First-principles data

[r²SCAN] CsAgCl2 in P4/nmm: computed E_g^dir = 3.09 eV
[r²SCAN] Ba9 Br6 P4 in C2/m, no. 12: computed E_g^dir = 1.45 eV
[r²SCAN] CsAgMgI4 in I222: computed E_g^dir = 3.86 eV
[HSE06] Hf1 Mn2 O6 Zr1 in R3, no. 146: computed E_g^dir = 4.59 eV
[HSE06] Cr1 Na2 O3 in Fddd, no. 70: computed E_g^dir = 2.58 eV
[HSE06] Cd1 Cs1 S3 Sb1 in Ama2, no. 40: computed E_g^dir = 3.45 eV
[r²SCAN] As2 Ca1 Mg1 Zn1 in P-3m1, no. 164: computed E_g^dir = 1.30 eV
[HSE06] KGeCl3 in P212121: computed E_g^dir = 4.79 eV
[HSE06] potassium tetrafluoroborate (KBF4) in F-43m, no. 216: computed E_g^dir = 9.16 eV, crystal density = 2.14 g/cm3, signed distance to the hull of all other phases (positive above) = 48 meV per atom [observed: KBF4 (orthorhombic, Pnma): density 2.505 g/cm³]
[r2SCAN+rVV10] Li2 Pt3 S4 in P21/c, no. 14: computed E_g^dir = 1.29 eV
[HSE06] Au2 Ba1 O4 in Cmmm, no. 65: computed E_g^dir = 3.53 eV, crystal density = 7.94 g/cm3, signed distance to the hull of all other phases (positive above) = 63 meV per atom
[r2SCAN+rVV10] δ-cesium lead iodide: computed E_g^dir = 2.88 eV
[r2SCANh] Cl6 Mn1 Ni1 Rb2 in P4/mmm, no. 123: computed E_g^dir = 3.49 eV, crystal density = 3.42 g/cm3
[r²SCAN] Li1 Lu1 O2 in C2/c, no. 15: computed E_g^dir = 4.83 eV
[r2SCAN+U] F12 Li2 Mn3 in Cmm2, no. 35: computed E_g^dir = 0.94 eV
[HSE06] Ag3 K1 S3 Tl2 in P21/m, no. 11: computed E_g^dir = 1.67 eV
[HSE06] Ruddlesden–Popper Cs2PbI4: computed E_g^dir = 2.30 eV, computed energy gap including spin-orbit interaction = 1.39 eV
[HSE06] Se4 Ti1 Zr1 in P2/m, no. 10: computed E_g^dir = 0.64 eV
[HSE06] Ba1 Li2 S4 Si1 in I-42m, no. 121: computed E_g^dir = 3.69 eV
[r2SCAN+rVV10] K3OsN3 in C2/c: computed E_g^dir = 2.77 eV
[HSE06] Ge1 O6 Si2 in C2/c, no. 15: computed E_g^dir = 6.81 eV
[HSE06] Li1 Lu2 P1 S2 in P-3m1, no. 164: computed E_g^dir = 2.36 eV
[HSE06] K1 Nb1 S2 in R-3m, no. 166: computed E_g^dir = 1.60 eV
[HSE06] K3As in R3m: computed E_g^dir = 0.18 eV, crystal density = 1.80 g/cm3, signed distance to the hull of all other phases (positive above) = 68 meV per atom [observed: K3As (hexagonal, P63/mmc): density 2.14 g/cm³ (calculated from crystal structure)]
[HSEsol] KAu3S2 in P63mc: computed E_g^dir = 3.01 eV, crystal density = 6.91 g/cm3
[r2SCAN+rVV10] C2 Hg1 N2 Pt1 in Aem2, no. 39: computed E_g^dir = 2.61 eV
[HSE06] I1 K3 Na2 Se4 in R3m, no. 160: computed E_g^dir = 1.88 eV
[HSE06] C1 O1 Sc2 in R-3m, no. 166: computed E_g^dir = 0.97 eV
[HSE06] CdAu2F8 in I4/m: computed E_g^dir = 3.41 eV
[HSE06] Ar2 F6 P1 Tl1 in Fm-3m, no. 225: computed E_g^dir = 8.00 eV
[r2SCAN+U] F6 Fe2 Na1 in P1, no. 1: computed E_g^dir = 1.05 eV
[HSE06] As2SeS in Pc: computed E_g^dir = 1.33 eV